DFT results

According to PBE0-D3(BJ)//ωB97X-D3(BJ), gaseous SnCl2(OiPr) (name: dichloro(isopropoxo)tin) (remark: not checked against measurements) has a vertical ionisation energy (VIE) of 8.93 eV, a vertical electron affinity (VEA) of 2.83 eV, an adiabatic electron affinity of 3.70 eV and a vertical detachment energy of the anion of 4.27 eV.

According to ωB97M-V//ωB97X-D3(BJ), gaseous HCO (name: formyl radical) (remark: not checked against measurements) has a vertical ionisation energy (VIE) of 9.45 eV, an adiabatic electron affinity of 0.35 eV and a vertical detachment energy of the anion of 0.64 eV.

According to ωB97M-V//ωB97X-D3(BJ), gaseous CF2ClI (name: chlorodifluoroiodomethane) has a vertical ionisation energy (VIE) of 10.17 eV and a first adiabatic ionization energy of 10.03 eV.

At the PBE0-D3(BJ)//ωB97X-D3(BJ) level, gaseous CdBr2 (name: cadmium dibromide) shows a vertical ionisation energy (VIE) of 10.16 eV.

At the PBE0-D3(BJ)//ωB97X-D3(BJ) level, gaseous CrI (name: chromium monoiodide) (remark: not checked against measurements; includes a large, rough spin-orbit shift) shows a vertical ionisation energy (VIE) of 7.92 eV and a first adiabatic ionization energy of 7.93 eV.

According to r²SCAN-D4//ωB97X-D3(BJ), gaseous SnCl3(NSi2H6) (name: trichloro(disilylamido)tin) (remark: not checked against measurements) has a vertical ionisation energy (VIE) of 9.64 eV, a vertical electron affinity (VEA) of 1.03 eV, an adiabatic electron affinity of 2.43 eV and a vertical detachment energy of the anion of 3.71 eV.

According to r²SCAN-D4//ωB97X-D3(BJ), gaseous SnMe(NMe2)2 (name: bis(dimethylamido)(methyl)tin) (remark: not checked against measurements) has a vertical ionisation energy (VIE) of 6.42 eV, a first adiabatic ionization energy of 6.21 eV, a vertical electron affinity (VEA) of 1.09 eV, an adiabatic electron affinity of 1.81 eV and a vertical detachment energy of the anion of 2.09 eV.

At the ωB97M-V//ωB97X-D3(BJ) level, gaseous CuH(dmap) (name: (1-dimethylamino-2-propoxo)hydridocopper) (remark: not checked against measurements) shows a vertical ionisation energy (VIE) of 8.41 eV, an adiabatic ionization energy (rearranged cation) of 5.18 eV and an adiabatic electron affinity of 1.74 eV.

According to B2GP-PLYP-D3(BJ)//ωB97X-D3(BJ), gaseous TiCl4(NCMe) (name: (acetonitrile)tetrachlorotitanium) (remark: not checked against measurements) has a vertical ionisation energy (VIE) of 10.48 eV, a first adiabatic ionization energy of 9.48 eV, a vertical electron affinity (VEA) of 1.70 eV, an adiabatic EA (anion relaxes to weakly associated fragments) of 2.67 eV and an anion VDE (anion is a weakly bound complex of fragments) of 3.41 eV.

According to ωB97M-V//ωB97X-D3(BJ), gaseous Hf(NMe2)(OH)3 (name: (dimethylamido)trihydroxohafnium) (remark: not checked against measurements) has a vertical ionisation energy (VIE) of 7.99 eV and a first adiabatic ionization energy of 7.42 eV.

According to B2GP-PLYP-D3(BJ)//ωB97X-D3(BJ), gaseous MoSF (name: fluorosulfidomolybdenum) (remark: not checked against measurements; spin-contaminated) has a vertical ionisation energy (VIE) of 8.83 eV and a first adiabatic ionization energy of 8.45 eV.

According to ωB97M-V//ωB97X-D3(BJ), gaseous CFBr (name: bromofluoromethylene) has a vertical ionisation energy (VIE) of 10.55 eV and a first adiabatic ionization energy of 9.84 eV.

At the B2GP-PLYP-D3(BJ)//ωB97X-D3(BJ) level, gaseous HfCl4(C2H4) (name: tetrachloro(ethylene)hafnium) (remark: not checked against measurements) shows a vertical ionisation energy (VIE) of 10.84 eV, a vertical electron affinity (VEA) of 0.61 eV, an adiabatic electron affinity of 1.93 eV and a vertical detachment energy of the anion of 3.23 eV.

At the r²SCAN-D4//ωB97X-D3(BJ) level, gaseous As(iPr)Cl2 (name: dichloro(isopropyl)arsine) (remark: this method's mean absolute error is over its lab check's limit) shows a vertical ionisation energy (VIE) of 9.18 eV.

At the CCSD(T)//ωB97X-D3(BJ) level, gaseous PMe2(NCO) (name: (isocyanato)dimethylphosphine) (remark: not checked against measurements) shows a vertical ionisation energy (VIE) of 9.01 eV and a first adiabatic ionization energy of 8.28 eV.

At the B2GP-PLYP-D3(BJ)//ωB97X-D3(BJ) level, gaseous Mo(PF3)3 (name: tris(trifluorophosphine)molybdenum) (remark: not checked against measurements) shows a vertical ionisation energy (VIE) of 9.07 eV, a first adiabatic ionization energy of 8.35 eV, a vertical electron affinity (VEA) of 1.59 eV, an adiabatic electron affinity of 1.73 eV and a vertical detachment energy of the anion of 2.12 eV.

According to r²SCAN-D4//ωB97X-D3(BJ), gaseous BCl2(dmae) (name: dichloro(2-dimethylaminoethoxy)borane) (remark: not checked against measurements) has a vertical ionisation energy (VIE) of 9.15 eV and a first adiabatic ionization energy of 8.85 eV.

According to ωB97M-V//ωB97X-D3(BJ), gaseous RuH(PF3) (name: hydrido(trifluorophosphine)ruthenium) (remark: not checked against measurements) has a vertical ionisation energy (VIE) of 8.11 eV, a first adiabatic ionization energy of 7.76 eV, an adiabatic electron affinity of 1.32 eV and a vertical detachment energy of the anion of 2.40 eV.

At the CCSD(T)//ωB97X-D3(BJ) level, gaseous SiHFCl (name: chlorofluorosilyl radical) (remark: not checked against measurements) shows a vertical ionisation energy (VIE) of 9.23 eV, a vertical electron affinity (VEA) of 1.27 eV and a vertical detachment energy of the anion of 2.78 eV.

According to ωB97M-V//ωB97X-D3(BJ), gaseous WCl5(NH2) (name: amidopentachlorotungsten) (remark: not checked against measurements) has a vertical ionisation energy (VIE) of 10.49 eV and a first adiabatic ionization energy of 9.47 eV.

At the r²SCAN-D4//ωB97X-D3(BJ) level, gaseous SrCp2 (name: bis(cyclopentadienyl)strontium) (remark: not checked against measurements) shows a vertical ionisation energy (VIE) of 7.33 eV, a first adiabatic ionization energy of 7.10 eV, an adiabatic electron affinity of 0.40 eV and a vertical detachment energy of the anion of 0.48 eV.

At the CCSD(T)//ωB97X-D3(BJ) level, gaseous GaHEt2 (name: diethylhydridogallium) shows a vertical ionisation energy (VIE) of 9.23 eV.

According to ωB97M-V//ωB97X-D3(BJ), gaseous ZrHF3 (name: trifluorohydridozirconium) (remark: not checked against measurements) has a vertical ionisation energy (VIE) of 11.83 eV, a first adiabatic ionization energy of 10.80 eV, an adiabatic electron affinity of 0.54 eV and a vertical detachment energy of the anion of 1.46 eV.

According to B2GP-PLYP-D3(BJ)//ωB97X-D3(BJ), gaseous SiF2(OSiMe3) (name: difluoro(trimethylsiloxo)silicon) (remark: not checked against measurements) has a vertical ionisation energy (VIE) of 9.18 eV, an adiabatic ionization energy (rearranged cation) of 5.90 eV, a vertical electron affinity (VEA) of 1.03 eV, an adiabatic electron affinity of 1.98 eV and a vertical detachment energy of the anion of 3.02 eV.

At the B2GP-PLYP-D3(BJ)//ωB97X-D3(BJ) level, gaseous GeMe3(acac) (name: (acetylacetonato)trimethylgermane) (remark: not checked against measurements) shows a vertical ionisation energy (VIE) of 8.52 eV and an adiabatic ionisation potential (AIP) for forming the cation as weakly bound fragments of 7.43 eV.

At the PBE0-D3(BJ)//ωB97X-D3(BJ) level, gaseous NbMe2 (name: dimethylniobium) (remark: not checked against measurements) shows a vertical ionisation energy (VIE) of 6.90 eV, a first adiabatic ionization energy of 6.67 eV and a vertical electron affinity (VEA) of 0.34 eV.

According to r²SCAN-D4//ωB97X-D3(BJ), gaseous Sn(O2CH) (name: (formato)tin) (remark: not checked against measurements) has a vertical ionisation energy (VIE) of 7.11 eV, a first adiabatic ionization energy of 7.02 eV, a vertical electron affinity (VEA) of 0.61 eV, an adiabatic electron affinity (AEA) for forming the rearranged anion of 1.05 eV and an anion vertical detachment energy (after anion rearrangement) of 1.64 eV.

At the B2GP-PLYP-D3(BJ)//ωB97X-D3(BJ) level, gaseous MoCl4(OtBu) (name: (tert-butoxo)tetrachloromolybdenum) (remark: not checked against measurements) shows a vertical ionisation energy (VIE) of 8.25 eV, an adiabatic ionization energy (rearranged cation) of 7.67 eV, a vertical electron affinity (VEA) of 2.20 eV, an adiabatic electron affinity of 3.21 eV and a vertical detachment energy of the anion of 3.54 eV.

According to PBE0-D3(BJ)//ωB97X-D3(BJ), gaseous ZnEt2(NMe3) (name: diethyl(trimethylamine)zinc) (remark: not checked against measurements) has a vertical ionisation energy (VIE) of 7.56 eV and a first adiabatic ionization energy of 6.82 eV.

At the B2GP-PLYP-D3(BJ)//ωB97X-D3(BJ) level, gaseous InMe3(OH2) (name: aquatrimethylindium) (remark: not checked against measurements) shows a vertical ionisation energy (VIE) of 8.58 eV, a first adiabatic ionization energy of 7.43 eV, an adiabatic EA (anion relaxes to weakly associated fragments) of 0.17 eV and an anion VDE (anion is a weakly bound complex of fragments) of 1.35 eV.

At the B2GP-PLYP-D3(BJ)//ωB97X-D3(BJ) level, gaseous SiEtCl3 (name: trichloro(ethyl)silane) (remark: not checked against measurements) shows a vertical ionisation energy (VIE) of 11.09 eV, a first adiabatic ionization energy of 10.11 eV and a vertical detachment energy of the anion of 2.45 eV.

At the PBE0-D3(BJ)//ωB97X-D3(BJ) level, gaseous HfFCl3 (name: trichlorofluorohafnium) (remark: not checked against measurements) shows a vertical ionisation energy (VIE) of 11.61 eV, a first adiabatic ionization energy of 11.32 eV, a vertical electron affinity (VEA) of 0.29 eV, an adiabatic electron affinity of 0.98 eV and a vertical detachment energy of the anion of 2.36 eV.